mBEEF predicts that v(Ta)⁰ (next to 4 Nb and 4 Ta) in tetragonal Ta3Nb (space group P4/mmm, #123) (Ta-rich environment, 32 atoms per supercell) (remark: doubtful: it includes the strain energy of another functional's geometry) has a formation energy of 2.99 eV.